Calculated properties

When MoCp(CO)2(NO) adsorbed on Mo(321) precovered with 1.8 (Cp) per nm² (slab cell with a surface area of 1.67 nm²) is calculated with rev-vdW-DF2 (remark: this method missed its lab check on clean surfaces; an adsorbed state may be short-lived; it may split as it lands), the change in adsorption energy from the clean surface (positive if weaker) is 0.69 eV.
When D022 Ga3Hf is calculated with r2SCAN + Boltzmann transport with electron-phonon scattering (remark: this method missed its lab check), the phonon-limited resistivity at 295 K (along a) is 11.1 μΩ cm, the phonon-limited resistivity at 295 K (along c) is 12.3 μΩ cm, the phonon-limited resistivity at 295 K (from the conductivity's mean over directions) is 11.4 μΩ cm and the electron mean free path at 295 K, as ρλ over the phonon-limited resistivity is 13.1 nm.
When CH2N(ads) on Al-terminated CuAl2(001), θ phase is calculated with rev-vdW-DF2, the shortest bond from adsorbate C to surface Al is 2.05 Å, the shortest bond from adsorbate N to surface Al is 1.85 Å, the C-H bond length within the adsorbate is 1.10 Å and the C-N bond length within the adsorbate is 1.47 Å.
We ran PBEsol (partly with r2SCAN force constants) + T-matrix and Boltzmann transport on Sb on Ge's site in diamond-cubic Ge in Fd-3m (charge +1, no free-carrier scattering, 1e20 defects/cm³) (remark: the same calculation in r2SCAN missed its lab check on dopants that give free carriers; the host's gap nearly or wholly closes in this functional) and found that its lattice thermal conductivity at 300 K (free paths limited by boundaries to 20 nm) is 6.54 W/(m K), its lattice thermal conductivity at 300 K (free paths limited by boundaries to 100 nm) is 13.3 W/(m K) and its lattice thermal conductivity at 300 K (free paths limited by boundaries to 1000 nm) is 23.9 W/(m K).
When an O atom (bonded to 1 In, 1 Ga and 2 Zn; 3.46 Å from the defect) at interstitial H (charge +1; as a hydroxyl; nearest metals Zn at 2.5 Å, Zn at 2.5 Å, In at 2.7 Å, Zn at 2.7 Å and In at 3.0 Å) in amorphous In-Ga-Zn oxide (In:Ga:Zn = 2:1:3) is calculated with r2SCAN (remark: such values missed their lab check; a learned potential made the glass), the quadrupole coupling C_Q of ¹⁷O is -2.65 MHz and the field-gradient asymmetry η is 0.49.
We ran CCSD(T) with measured sublimation enthalpies on the net reaction Ru(PF3)5(gas) + 15 HCOOH(gas) → Ru(solid) + 15 CO2(gas) + 5 PH3(gas) + 15 HF(gas) and found that its reaction enthalpy at 298 K is 7.10 eV.
When B(CF3)(g) + e⁻ → B(g) + CF3⁻(g) is calculated with PBE0-D3(BJ)//ωB97X-D3(BJ) (remark: not checked against measurements), the thermochemical threshold energy at 0 K is 1.69 eV.
When the reaction [C6H6N]* + Ru(tmm)(CO)3 → [C6H6N]Ru(tmm)(CO)2* + CO (Ru(tmm)(CO)3 = tricarbonyl(trimethylenemethane)ruthenium) at a full inhibitor layer of aniline (bound by aniline + OH* → C6H6N* + H2O; 2.7 per nm²) on amorphous TiO2 film surface with an areal OH density of 4.1/nm² (in-plane cell area 1.46 nm²) is calculated with r2SCAN+rVV10 (remark: an unconfirmed saddle; one patch of a glass that a learned potential made), the reacting Ru-N distance at the transition state is 2.81 Å and the reacting Ru-C distance at the transition state is 2.71 Å.
When the gas-phase ion-pair formation e⁻ + Ta(O)H(OiPr)2 → TaO(OiPr)2⁺ + H⁻ + e⁻ is calculated with B2GP-PLYP-D3(BJ)//ωB97X-D3(BJ) (remark: not checked against measurements), the thermochemical threshold energy at 0 K is 9.80 eV.
When interstitial B in monoclinic HfO2 in P21/c (net spin 0 μB at charge +3 and 1 μB at charge +2, in a metastable form at charge +2) is calculated with DD-r2SCAN (remark: one charge is never the lowest (negative U); from an extrapolated curve; such barriers missed their lab check, and real ones can be far lower), the classical capture barrier from the configuration-coordinate curves (electron capture at charge +3) is 0.00 eV and the Marcus capture barrier (electron capture at charge +3) is 0.00 eV.
We ran B2GP-PLYP-D3(BJ)//ωB97X-D3(BJ) on the gas-phase dissociative ionization e⁻ + (CF3)2C=CH2 → CF3CCH2 + CF3⁺ + 2 e⁻ (parent molecule: hexafluoroisobutene) (remark: this method's mean absolute error is over its lab check's limit) and found that its thermochemical threshold energy at 0 K is 13.53 eV.
We ran PBEsol + Boltzmann transport with a constant mean free path on Sn3Zr5Si in No. 193 (crystal structure from r2SCAN) (remark: not checked against measurements) and found that its transverse orbital magnetoresistance Δρ/ρ (averaged over three axes, with field times mean free path at 100 T nm) is 4.0 %, its transverse orbital magnetoresistance Δρ/ρ (averaged over three axes, with field times mean free path at 1000 T nm) is 79 %, its longitudinal orbital magnetoresistance Δρ/ρ (averaged over three axes, with field times mean free path at 100 T nm) is 2.0 % and its longitudinal orbital magnetoresistance Δρ/ρ (averaged over three axes, with field times mean free path at 1000 T nm) is 26 %.
When an O atom (bonded to 3 In and 1 Zn; 3.07 Å from the defect) at an O vacancy (charge +2; the missing O was bonded to 1 In and 3 Zn; nearest metals Zn at 1.8 Å, Zn at 2.7 Å, In at 3.1 Å, Zn at 3.5 Å and Ga at 3.6 Å) in amorphous indium gallium zinc oxide with an atomic ratio of In:Ga:Zn = 2:1:2 is calculated with r2SCAN (remark: not checked against measurements; a learned potential made the glass; includes a lasting rearrangement of the glass; without the cell's charged background, about 0.2 eV higher per unit of positive charge; with the core hole its sign may differ), the initial-state O 1s binding-energy shift (relative to its element's mean in the defect-free film) is 0.08 eV and the initial-state O 1s binding-energy shift (relative to the same atom without the defect) is 0.21 eV.
When CH3CH(CH3)O adsorbed on Ni(111) is calculated with rev-vdW-DF2, the net Bader charge on the adsorbate is -0.49 e, the work function change on adsorption (one adsorbate per 0.85 nm²) is -0.88 eV and the highest harmonic wavenumber of the adsorbate is 3015 cm-1.
When YPdPb in P-62m (r2SCAN structure) is calculated with LAK, the ballistic conductance per area (across the (0001) plane) is 0.441 ×10¹⁵ S/m², the ballistic conductance per area (across the (10-10) plane) is 0.160 ×10¹⁵ S/m², the ballistic conductance per area (across the (11-20) plane) is 0.157 ×10¹⁵ S/m² and the ballistic conductance per area (across the (10-11) plane) is 0.395 ×10¹⁵ S/m².
When vapor-phase Fe(C6H6) splitting into one iron atom and C6H6 is calculated with CCSD(T)//ωB97X-D3(BJ) (remark: not checked against measurements; some of this molecule's thresholds have a large triples correction), the bond dissociation energy at 0 K is 0.82 eV.
When SiBrCl2_ad → SiBrCl_ad + Cl_ad on TiSi2(021) (C49 phase, Si termination, axes b > c > a) is calculated with harmonic transition-state theory on optB88-vdW//rev-vdW-DF2 (remark: the same calculation in rev-vdW-DF2 missed its lab check on barriers; the saddle has no imaginary mode on a rigid slab; the barrier may be too low, as DFT didn't follow the whole path), the log10 of the forward rate constant in s⁻¹ (200 °C) is 7.6, the log10 of the forward rate constant in s⁻¹ (300 °C) is 8.4, the log10 of the forward rate constant in s⁻¹ (400 °C) is 9.0 and the log10 of the backward rate constant in s⁻¹ (300 °C, per site at unit coverages) is 3.9.
We ran r2SCAN+rVV10 on wurtzite MgO with 2 Be for Mg in 16 formula units (SQS, no configurational averaging, zero stress, space group: P2/m) (remark: not checked against measurements; the wurtzite cell's phonons weren't tested) and found that its shortest lattice constant is 3.365 Å, its middle lattice constant is 3.384 Å, its longest lattice constant is 4.223 Å, its volume per formula unit is 20.79 Å³ and its largest displacement from an ideal site is 0.85 Å.
We ran RPBE-D3//r2SCAN+rVV10 on InCl3 adsorbed on Si(111), with one H on each top Si atom (coverage 0.87 per nm², intact) (remark: not checked against measurements; counts from the monomer, though the vapour can be largely dimers) and found that its adsorption energy (negative if bound) is -0.56 eV.
We ran HSE06 on r2SCAN geometries on an O atom (bonded to 3 Ga; 3.34 Å from the defect) at interstitial H (charge +1; as a hydroxyl; nearest metals Zn at 2.4 Å, Ga at 2.4 Å, Ga at 2.5 Å, Ga at 2.5 Å and Zn at 2.6 Å) in amorphous indium gallium zinc oxide with an atomic ratio of In:Ga:Zn = 1:3:6 (remark: such values missed their lab check; a learned potential made the glass; includes a lasting rearrangement of the glass) and found that its quadrupole coupling C_Q of ¹⁷O is 6.22 MHz.
We ran B3LYP-D4/C-PCM with no outer waters on aqueous [TaCl(OH)4(H2O)] (octahedral, singlet) and found that its O-H bond length of the most positive H is 0.972 Å, its zero-point energy is 200.3 kJ/mol and its coordination number of Ta is 6.
We ran rev-vdW-DF2//r2SCAN+rVV10 on the reaction AlCl3 → AlCl2* + Cl* at a full inhibitor layer of butanethiol (bound by BuSH → C4H9* + S* + ½ H2; 2.7 per nm²), less one molecule per cell, on pristine W(110) (in-plane cell area 1.48 nm²) (remark: not checked against measurements; other bonds change too) and found that its reaction energy (from the separated reactants to the adsorbed products) is -2.70 eV.
We ran DD-PBE0 on HSE06 geometries on a vacant Zr site (Va_Zr) in ZrHfO4 in No. 7 (polar orthorhombic phase, Hf and Zr in alternate (001) planes, charge -1, spin 1/2, about C1 symmetry, nucleus: Hf with 7 O at 2.06 to 2.38 Å, 3.23 Å from the atom with the most spin) (remark: the state is in doubt; the isotropic part lacks core polarization) and found that its isotropic ¹⁷⁷Hf hyperfine coupling a is -5.23 MHz and its axial ¹⁷⁷Hf hyperfine coupling b (A∥ = a + 2b) is -0.12 MHz.
We ran LAK + Boltzmann transport with a constant mean free path on BaCd11 in I41/amd (r2SCAN structure) (remark: the same calculation in r2SCAN missed its lab check; the mean Hall coefficient's sign depends on the scattering that is assumed) and found that its ordinary weak-field Hall coefficient at 295 K (negative if electron-like) (field along a) is 2.88 ×10⁻¹⁰ m³/C, its ordinary weak-field Hall coefficient at 295 K (negative if electron-like) (field along c) is -4.50 ×10⁻¹⁰ m³/C and its ordinary weak-field Hall coefficient at 295 K (negative if electron-like) (averaged over directions) is 0.419 ×10⁻¹⁰ m³/C.